Formula; Space group; Functional; RI (long-wavelength limit); ε_inf; Index of refraction at 589 nm; Long-wavelength birefringence; Optical anisotropy Δn (589 nm); Abbe value
BaCF₂MnO₃; #176; r2SCAN+U shifted to the HSE06 gap; 1.66; 2.76; 1.68; 0.097; 0.102; 65